{"compound": "non-crystalline HfSiO₄", "system": "one Ne atom", "method": "PBE0-D3(BJ) on r2SCAN+rVV10 geometries", "remark": "not checked against measurements; a learned potential made the glass; in some cells the top is approximate, as no saddle converged", "barrier to permeation (highest point of the easiest path through the glass, relative to the free gas, median over 5 cells) [eV]": 0.96, "barrier to diffusion (highest point of the easiest path through the glass, relative to the lowest site, median over 5 cells) [eV]": 1.00}
{"compound": "pristine TiN (100) facet", "system": "C atom (bonded to 2 H, N and C; one of 2 alike) of intact adsorbed trimethyl(pyrrolidino)silane, at a coverage of 0.86/nm²", "method": "r2SCAN ΔSCF on r2SCAN+rVV10 geometries", "remark": "not checked against measurements", "initial-state part of the C 1s shift (relative to C bonded to 2 H, N and C in gaseous SiMe3(NC4H8), after adding the adsorbate-free surface's work function) [eV]": 0.83}
{"compound": "single gas-phase pair of neutral Si and Hf atoms", "system": "lowest-energy state found, separate α and β spatial orbitals", "method": "scalar-relativistic r2SCAN", "net number of unpaired spins (0.6 Å apart)": 2, "net number of unpaired spins (0.7 Å apart)": 2, "net number of unpaired spins (0.8 Å apart)": 2, "net number of unpaired spins (0.9 Å apart)": 2, "net number of unpaired spins (1 Å apart)": 2, "net number of unpaired spins (1.1 Å apart)": 2}
{"compound": "reaction SiHF* → SiF* + H* on Ru/Si-terminated CsCl-type RuSi(110)", "method": "RPBE//rev-vdW-DF2", "activation barrier from the adsorbed reactant [eV]": 0.71}